## hexagonal PaOs₃B (protactinium osmium boride) (No. 194)
DFT-r2SCAN results
tensile strain at maximum stress: 16 %
ideal strength in ⟨100⟩ tension: 19.4 GPa